First-principles data

[r2SCAN+rVV10 and r2SCAN] Y₃Au₃Bi₄ (space group I4̄3d): square of the largest thickness-shear coupling factor k = 4.3 %, maximum effective transverse piezoelectric stress constant of a clamped thin film = 0.88 C m⁻², largest piezoelectric energy harvesting (PEH) figure of merit = 2.3 GPa
[r²SCAN] ordered ZnTe₀.₂Se₀.₈ (space group R3m): square of the largest thickness-shear coupling factor k = 0.1 %, maximum effective transverse piezoelectric stress constant of a clamped thin film = 0.05 C m⁻², largest piezoelectric energy harvesting (PEH) figure of merit = 0 GPa
[r²SCAN] LaPdSbO₆ (space group P312): square of the largest thickness-shear coupling factor k = 2.6 %, maximum effective transverse piezoelectric stress constant of a clamped thin film = 0.68 C m⁻², largest piezoelectric energy harvesting (PEH) figure of merit = 3.4 GPa
[r²SCAN] La₃AgSnS₇ (space group P6₃): square of the largest thickness-shear coupling factor k = 10.6 %, maximum effective transverse piezoelectric stress constant of a clamped thin film = 1.02 C m⁻², largest piezoelectric energy harvesting (PEH) figure of merit = 5.9 GPa